Simulation summary

Task: estimate the PBE result for Ni2Pd (Immm).
Answer: density of states within about 0.2 eV of the Fermi energy 1.667 states/eV per atom, average v_F 2.346 10⁵ m/s, DOS spin polarization near E_F -81.94 % and largest atomic spin magnetic moment 0.749 μ_B

Task: estimate the r2SCAN result for the (110) surface of pyrite-type NiS2 (Pa-3) (7.8 Å film).
Answer: density of states within about 0.2 eV of the Fermi energy 0.672 states/eV per atom

Task: estimate the PBEsol result for a (11-20)-oriented surface of AuCuSn2 (P-3m1) (4.2 Å film).
Answer: density of states within about 0.2 eV of the Fermi energy 0.486 states/eV per atom

Q: What does LDA give for a two-dimensional structure of stage-2 lithiated graphite (C12Li) (2 layers)?
A: The density of states within about 0.2 eV of the Fermi energy is 0.141 states/eV per atom.

Q: What does PBE give for the (010) surface of CoNiSi2 (Pmc21) (5.7 Å film)?
A: The density of states within about 0.2 eV of the Fermi energy is 0.749 states/eV per atom.

Q: What does PBEsol give for a (110) film of LiAg2Cd (about 9 Å thick)?
A: The density of states within about 0.2 eV of the Fermi energy is 0.388 states/eV per atom.

Task: estimate the PBEsol result for a (110) slab of aluminum antimonide (about 8 Å thick, with Bi for the outermost Sb).
Answer: density of states within about 0.2 eV of the Fermi energy 0.353 states/eV per atom

Q: What does AM05 give for a (001)-oriented surface of Bi2Ca (Cmcm) (4.5 Å film) (remark: doubtful)?
A: The density of states within about 0.2 eV of the Fermi energy is 0.836 states/eV per atom.

Task: estimate the r2SCAN result for the (10-11) surface of Cu2Al3 (P-3m1) (8.8 Å film).
Answer: density of states within about 0.2 eV of the Fermi energy 0.370 states/eV per atom

Q: What does PW91 give for a (111)-oriented surface of iron (Fm-3m) (5.9 Å film) (remark: doubtful)?
A: The density of states within about 0.2 eV of the Fermi energy is 1.639 states/eV per atom.

Q: What does PBEsol give for the (100) surface of CaN2 (I4/mmm) (5.3 Å film)?
A: The density of states within about 0.2 eV of the Fermi energy is 0.597 states/eV per atom.

Task: estimate the r2SCAN result for orthorhombic rhodium germanide.
Answer: density of states within about 0.2 eV of the Fermi energy 0.418 states/eV per atom

Task: estimate the LDA result for a (10-10) film of AuCdSn2 (about 12 Å thick (on the ordered crystal's own axes), with Sb for the outermost Sn) (remark: doubtful).
Answer: density of states within about 0.2 eV of the Fermi energy 0.439 states/eV per atom

Task: estimate the PW91 result for a (010)-oriented surface of titanium monosilicide (Cmmm) (8.3 Å film).
Answer: density of states within about 0.2 eV of the Fermi energy 0.846 states/eV per atom

Task: estimate the r2SCAN result for AgAlCoPt (F-43m) (remark: doubtful).
Answer: density of states within about 0.2 eV of the Fermi energy 0.434 states/eV per atom and largest atomic spin magnetic moment 1.743 μ_B

Task: estimate the PBE result for a (110)-oriented surface of AuNi2Sn (Fm-3m) (4.3 Å film) (remark: doubtful).
Answer: density of states within about 0.2 eV of the Fermi energy 0.646 states/eV per atom

Q: What does PBEsol+D3(BJ) give for a two-dimensional structure of copper(II) bromide (C2/m) (1 layer)?
A: The density of states within about 0.2 eV of the Fermi energy is 0.907 states/eV per atom.

Q: What does PBE give for a (100)-oriented surface of N2NbTa (Imm2) (8.8 Å film)?
A: The density of states within about 0.2 eV of the Fermi energy is 0.525 states/eV per atom.

Q: What does LDA give for a two-dimensional structure of HfSeTe (P3m1) (4 layers)?
A: The density of states within about 0.2 eV of the Fermi energy is 0.228 states/eV per atom.

Q: What does PBE give for the (110) surface of Mo (Im-3m) (8.9 Å film)?
A: The density of states within about 0.2 eV of the Fermi energy is 0.971 states/eV per atom.

Task: estimate the r2SCAN result for a (100)-oriented surface of Ge2Si2TiZr (C2) (4.4 Å film).
Answer: density of states within about 0.2 eV of the Fermi energy 0.378 states/eV per atom

Q: What does r2SCAN give for a (101) film of Th2Cu (about 9 Å thick)?
A: The density of states within about 0.2 eV of the Fermi energy is 1.240 states/eV per atom.

Q: What does r2SCAN give for PtSeTe (Cm)?
A: The density of states within about 0.2 eV of the Fermi energy is 0.336 states/eV per atom.

Q: What does PBEsol give for a (010)-oriented surface of CN2NbTa2 (Amm2) (4.6 Å film)?
A: The density of states within about 0.2 eV of the Fermi energy is 0.987 states/eV per atom.

Task: estimate the PBEsol result for a (010)-oriented surface of N5NbTi2Zr2 (Immm) (4.4 Å film).
Answer: density of states within about 0.2 eV of the Fermi energy 0.578 states/eV per atom

Q: What does PBEsol give for a (110)-oriented surface of AlCo2Nb (P4/mmm) (5.9 Å film)?
A: The density of states within about 0.2 eV of the Fermi energy is 0.800 states/eV per atom.

Q: What does PBEsol give for the (0001) surface of Fe2O3 (R-3c) (6.6 Å film)?
A: The density of states within about 0.2 eV of the Fermi energy is 0.781 states/eV per atom, the DOS spin polarization near E_F is -95.90 % and the largest atomic spin magnetic moment is 3.356 μ_B.

Task: estimate the r2SCAN result for a (101)-oriented surface of IrZr2 (I4/mcm) (4.3 Å film).
Answer: density of states within about 0.2 eV of the Fermi energy 1.135 states/eV per atom

Q: What does LDA give for a (110)-oriented surface of face-centered cubic aluminum (9.9 Å film)?
A: The density of states within about 0.2 eV of the Fermi energy is 0.517 states/eV per atom.

Task: estimate the PBEsol result for a (111)-oriented surface of γ-nickel (8.0 Å film).
Answer: density of states within about 0.2 eV of the Fermi energy 1.742 states/eV per atom, DOS spin polarization near E_F -80.34 % and largest atomic spin magnetic moment 0.726 μ_B

Task: estimate the LDA (VWN) result for orthorhombic copper monotelluride.
Answer: density of states within about 0.2 eV of the Fermi energy 0.398 states/eV per atom and average v_F 6.631 10⁵ m/s

Q: What does WC give for the (11-20) surface of Ti3NbN4 (R-3m) (6.0 Å film)?
A: The density of states within about 0.2 eV of the Fermi energy is 0.520 states/eV per atom.